Simulation summary

At the r²SCAN+U level, CaCrNpO6 (space group P-31c) shows a mean Bader charge (Ca) of 1.67 e, a mean Bader charge (Cr) of 1.88 e, a mean Bader charge (Np) of 2.91 e and a mean Bader charge (O) of -1.08 e.

At the r²SCAN level, Ir3NbLa2Ge4 (space group P-4m2) shows a mean Bader charge (La) of 1.60 e, a mean Bader charge (Nb) of 1.03 e, a mean Bader charge (Ir) of -1.31 e and a mean Bader charge (Ge) of -0.08 e.